Computed values

With ωB97M-V/SMD//B3LYP-D4 with no outer waters, we obtain for aqueous [In(C10H8N2)(H2O)4]³⁺ (octahedral, singlet, ligand bound by 2 ring N; ligand, in any protonation state: 2,2′-bipyridine) a lowest Wiberg bond order from In to the ligand's ring N of 0.37, a highest Wiberg bond order from In to the ligand's ring N of 0.38, a lowest Wiberg bond order from In to water of 0.30 and a highest Wiberg bond order from In to water of 0.32.